Simulation summary

Task: estimate the DFT (PBEsol) result for Ca2PtO4 (Cmmm, #65).
Answer: bulk modulus 104 GPa

Q: What does DFT (PBEsol) give for CaMg2P2O8 (R-3)?
A: The bulk modulus is 84 GPa.

Q: What does HISS give for Ni3In2Bi (P6/mmm)?
A: The bulk modulus is 118 GPa.

Task: estimate the PET-MAD-S 1.6+D3(BJ) (machine-learned potential) result for Mg2HgZnSe4 (I-42m, #121).
Answer: bulk modulus 52 GPa

Task: estimate the PET-MAD-S 1.6 (machine-learned potential) result for PtSn3S8 (R-3m, #166).
Answer: bulk modulus 47 GPa

Task: estimate the DFT-LDA result for Au3TaS4 (P-43m, #215).
Answer: bulk modulus 45 GPa

Task: estimate the PET-MAD-S 1.6 (machine-learned potential) result for FrCs3I4 (Cmmm).
Answer: bulk modulus 8 GPa

Task: estimate the r2SCAN meta-GGA result for GeSi11 (Pmm2, #25).
Answer: bulk modulus 95 GPa

Task: estimate the PET-MAD-S 1.6+D3(BJ) (machine-learned potential) result for RbLiCdSe2 (I-4m2, #119).
Answer: bulk modulus 25 GPa

Q: What does SevenNet-l3i5 (machine-learned potential) give for HfTiNbAu (P4mm, #99) (remark: doubtful: it relaxed to a cell whose proportions differ from the given one's by over 8%)?
A: The bulk modulus is 140 GPa.

Task: estimate the PET-OMAD-S (machine-learned potential) result for Mg2CdZnSe2S2 (C2).
Answer: bulk modulus 56 GPa

Task: estimate the PET-OMAD-S (machine-learned potential) result for Hf2N2S (P-3m1, #164).
Answer: bulk modulus 173 GPa

Q: What does DFT (PBEsol) give for Hf3Si5 (P-62m, #189)?
A: The bulk modulus is 137 GPa.

Task: estimate the SevenNet-0 (machine-learned potential) result for Mn2Fe2Ni (I4mm, #107).
Answer: bulk modulus 291 GPa

Task: estimate the DFT (PBEsol) result for CsRb2LaI6 (R3, #146).
Answer: bulk modulus 8 GPa

Q: What does DFT (PBEsol) give for ZrAgCuSn (F-43m, #216)?
A: The bulk modulus is 119 GPa.

Q: What does MACE-MPA-0 (machine-learned potential) give for CdAlInO4 (Imma, #74)?
A: The bulk modulus is 142 GPa.

Q: What does PET-OMAD-S (machine-learned potential) give for YGa2AlAs4 (I-42m)?
A: The bulk modulus is 60 GPa.

Task: estimate the DFT (PBEsol) result for CoFeO3 (R3c, #161).
Answer: bulk modulus 123 GPa

Q: What does SevenNet-l3i5 (machine-learned potential) give for Lu3AgO6 (P-1, #2)?
A: The bulk modulus is 146 GPa.

Q: What does PET-OMat-S (machine-learned potential) give for Cu2GaAlSe2S2 (P1)?
A: The bulk modulus is 70 GPa.

Task: estimate the BEEF-vdW result for CdNbIr2 (P4/mmm).
Answer: bulk modulus 162 GPa

Task: estimate the MACE-MPA-0 (machine-learned potential) result for ZrCrN (P4/nmm, #129).
Answer: bulk modulus 232 GPa

Q: What does DFT (PBEsol) give for GaSc2In3N6 (P3m1, #156)?
A: The bulk modulus is 196 GPa.